Simulation summary

Compound	Space group	Case	Functional	Remark	Result
NaLiK2S2	C2	-	r²SCAN	-	ΔE_f -1.17 eV/atom
Cr5Pb	Cmmm	-	MACE-MPA-0 (machine-learned potential)	-	Hill shear modulus 60.36 GPa; modulus of elasticity (Hill average) 156.2 GPa; Hill-averaged Poisson ratio 0.294; longitudinal acoustic velocity (polycrystalline average) 4.734 km/s; transverse sound velocity v_t of the polycrystalline aggregate 2.558 km/s; Debye temperature Θ_D from the average sound velocity 352.5 K
CdZn3SeS2Te	Cm	-	r2SCAN+rVV10	doubtful: it includes the strain energy of another functional's geometry	alloy formation enthalpy from the Cm parent compounds CdZn3S3Te and CdZn3Se3Te 5.602 meV atom⁻¹
Ba3MoO6	C2/m	-	HSE06	-	calculated minimum direct band gap 3.760 eV
MoCu4Al3	P4/mmm	-	SevenNet-0 (machine-learned potential)	-	ΔE_f -0.16 eV/atom
Nb4S3Se2Te3	P3m1	-	r2SCAN+rVV10	-	electronic DOS in a window of about ±0.4 eV centered on the Fermi energy 0.759 states/eV per atom
Cd2Be2S3Se	Amm2	at 2.5 GPa	MACE-MPA-0 (machine-learned potential)	-	average volume per atom 19.7 Å³ per atom
wurtzite cadmium sulfide	-	-	PBEsol	-	wavenumber of the lowest-lying optical phonon at the Brillouin zone centre (negative if imaginary) 41.83 cm-1
Rh2PtAl	P4/mmm	-	HSE06	-	ΔE_f -0.71 eV/atom
Sn3InO	Pm-3m	-	PBEsol	-	wavenumber of the lowest-lying optical phonon at the Brillouin zone centre (negative if imaginary) -163.9 cm-1
Ca6MgCd3In2	I4mm	-	r2SCAN+D3(BJ)	-	average volume per atom 27.7 Å³ per atom
Li4SrAs2	R-3m	using the Li4SrP2 cell parameters	HSE06	-	calculated minimum direct band gap 2.213 eV